Calculated properties

Within r²SCAN+rVV10, orthorhombic W2C(111) on a monoclinic HfO2(111) substrate is found to have a minimum atom–atom distance between film and substrate of 2.07 Å and an interface dipole (ID) of 0.710 eV.

Within r²SCAN+rVV10, the monolayer GeSe/As(0001) interface is found to have an unrelaxed work of separation W_sep of 0.345 J m-2, an interfacial separation d_int of 3.20 Å, a work function Φ of the contact of 4.48 eV and an E_vac(with sheet) − E_vac(without sheet) of 0.0240 eV.

Within r²SCAN+rVV10, cubic ErMg(100) on a cubic Y3Al5O12(100) substrate (remark: this method failed a lab check: work of separation) is found to have a separation work of 2.18 J m-2.

Within r²SCAN+rVV10, tetragonal Ta2Ni(211) on a cubic RbCaF3(100) substrate is found to have a minimum atom–atom distance between film and substrate of 2.06 Å and an interface dipole (ID) of 2.92 eV.

Within r²SCAN+rVV10, tetragonal Gd2BiO2(101) on a rhombohedral Ga2O3(01-12) substrate (remark: this method failed a lab check: work of separation) is found to have a separation work of 1.80 J m-2.

Within r²SCAN+rVV10, Imma Zn2SnO4(101) [spinel (111)] on I41/amd TaBO4(100) is found to have a separation work of 1.10 J m-2, a minimum atom–atom distance between film and substrate of 1.92 Å and an interface dipole (ID) of -1.13 eV.

the orthorhombic ScGe(010)/cubic IrP3(110) interface was studied in r²SCAN+rVV10 with HSE06 band edges (remark: this method failed a lab check: a barrier's change between two metals on one substrate), where its n-type SBH equals 1.01 eV and its p-type SBH equals -0.310 eV.

CoAl(110) on a TaN-terminated ε-Fe2N-structured Ta2N(10−11) substrate was studied in r²SCAN+rVV10, where its ideal work of separation (W_sep) equals 2.81 J m-2, its work of adhesion Wad (at most 2γ_metal) equals 2.81 J m-2, its wetting angle θ equals 87.0 ° and its equilibrium interface separation deq equals 1.95 Å.

cubic ScSb(100) on a tetragonal BaMoO4(001) substrate was studied in r²SCAN+rVV10, where its minimum atom–atom distance between film and substrate equals 2.12 Å and its interface dipole (ID) equals 1.10 eV.

Within r²SCAN+rVV10 with HSE06 band edges, ZrS3 on GaSe (remark: this method failed a lab check: barrier for holes) is found to have a ΔEv (GaSe relative to ZrS3) of 0.284 eV.

Within r²SCAN+rVV10, orthorhombic CaPtO3(110) on a cubic BaSnO3(110) substrate is found to have a separation work of 2.48 J m-2, a minimum atom–atom distance between film and substrate of 1.95 Å and an interface dipole (ID) of 0.214 eV.

GaAs/MgS on GaAs(110) was studied in HSE06+SOC (remark: this method failed a lab check: barrier for electrons), where its ΔEc (MgS relative to GaAs) equals 0.534 eV.

cubic GaP(110) on a cubic AlP(110) substrate was studied in r²SCAN+rVV10, where its separation work equals 2.21 J m-2, its minimum atom–atom distance between film and substrate equals 2.36 Å and its interface dipole (ID) equals 0.141 eV.

Within r²SCAN with HSE06 band edges, Cu3Ga on amorphous HfO2 (remark: a learned potential made the glass; doubtful) is found to have a p-type SBH of 3.85 eV.

Within r²SCAN+rVV10 with HSE06 band edges, rhombohedral SrCN2(01-12) grown on rhombohedral MoS2(0001) is found to have a ΔEv (SrCN2 relative to MoS2) of 0.338 eV and a ΔEc (SrCN2 relative to MoS2) of 3.34 eV.

Within r²SCAN+rVV10, cubic Pt(111) on a trigonal SiO2(10-10) substrate, fit 3 is found to have a minimum atom–atom distance between film and substrate of 1.99 Å.

Within r²SCAN+rVV10 with HSE06 band edges, the tetragonal NbIr(100)/orthorhombic PtO2(100) interface (remark: this method failed a lab check: a barrier's change between two metals on one substrate) is found to have an n-type SBH of 0.871 eV and a p-type SBH of 1.24 eV.

the cubic GdSb(100)/trigonal HfS2(0001) interface was studied in r²SCAN+rVV10 with HSE06 band edges (remark: this method failed a lab check: a barrier's change between two metals on one substrate; 4f levels left out), where its n-type SBH equals 0.238 eV and its p-type SBH equals 1.61 eV.

tetragonal AgAlS2(101) on a cubic Y3Al5O12(110) substrate was studied in r²SCAN+rVV10, where its minimum atom–atom distance between film and substrate equals 1.75 Å.

tetragonal TiGa3(001) on a cubic TbN(100) substrate was studied in r²SCAN+rVV10 (remark: this method failed a lab check: work of separation), where its separation work equals 1.56 J m-2.

Within r²SCAN+rVV10, Ni(111) on a rhombohedral perovskite-structured LaAlO3(11−20) substrate (remark: this method failed a lab check: a work of adhesion's change between two substrates) is found to have an ideal work of separation (W_sep) of 1.46 J m-2, a work of adhesion Wad (at most 2γ_metal) of 1.46 J m-2 and a wetting angle θ of 114 °.

Within r²SCAN+rVV10 with HSE06 band edges, orthorhombic AlO2H(100) grown on cubic BaS(100) is found to have a ΔEv (AlO2H relative to BaS) of -2.74 eV and a ΔEc (AlO2H relative to BaS) of 2.04 eV.

the junction between Al0.3125Ga0.6875Sb and In0.125Ga0.875Sb (substrate: InAs(001)) was studied in HSE06+SOC, where its ΔEc (In0.125Ga0.875Sb relative to Al0.3125Ga0.6875Sb) equals -0.345 eV, its ΔEv (Al0.3125Ga0.6875Sb relative to In0.125Ga0.875Sb) equals -0.183 eV, its calculated band gap Eg of Al0.3125Ga0.6875Sb equals 0.996 eV and its calculated band gap Eg of In0.125Ga0.875Sb equals 0.468 eV.

Within r²SCAN+rVV10 with HSE06 band edges, the cubic LuPd(100)/TiO2(112) (I41/amd) interface (remark: this method failed a lab check: a barrier's change between two metals on one substrate) is found to have an n-type SBH of 0.207 eV and a p-type SBH of 3.38 eV.